Simulation summary

Calculations on In substituting for Zn (site 1 of 4) in MgBeZn<sub>4</sub>Se<sub>6</sub> (magnesium beryllium zinc selenide) [P3m1] (1 in 12) with GGA-PBEsol yield a substitutional energy of 1.5 eV.